DFT results

melt-quenched amorphous InGaZnO4 (quench rate 3 K/ps), O atom (bonded to 1 In, 1 Ga and 1 Zn; 2.67 Å from the defect) at interstitial H (charge +1; as a hydroxyl; nearest metals Zn at 2.5 Å, Zn at 2.6 Å, In at 2.7 Å, Zn at 2.9 Å and Zn at 3.0 Å); r2SCAN (remark: such values missed their lab check; a learned potential made the glass); quadrupole coupling C_Q of ¹⁷O: 5.13 MHz; field-gradient asymmetry η: 0.31